First-principles data

Ag₂GaAlS₄ in I-4, No. 82
functional: r2SCAN
maximum longitudinal piezoelectric modulus e: 0.31 C m⁻²
maximum longitudinal piezoelectric strain constant: 6.1 pC/N
maximum shear piezoelectric coefficient d: 13.7 pC/N
magnitude of the piezoelectric charge constant under hydrostatic pressure: 0.0 pC/N
largest longitudinal open-circuit electric field per unit uniaxial stress: 80.1 mV m/N
(k_t²)_max: 1.2 %

La₂SeF₄ in R-3m, No. 166
functional: HSE06
high-frequency dielectric constant: 3.90
refractive index (RI): 1.98
birefringence: 0.082
electronic zero-frequency reflectivity R(0): 0.107
electronic polarizability αe: 13.8 Å³ per formula unit